With LAK on r2SCAN geometries, we obtain for an O atom (bonded to 1 In, 1 Ga and 2 Zn; 3.96 Å from the defect) at interstitial H (charge +1; as a hydroxyl; nearest metals Ga at 2.4 Å, Ga at 2.5 Å, Zn at 2.7 Å, Ga at 3.0 Å and Ga at 3.1 Å) in amorphous InGaZnO₄ (remark: such values missed their lab check; a learned potential made the glass) a quadrupole coupling C_Q of ¹⁷O of 2.98 MHz.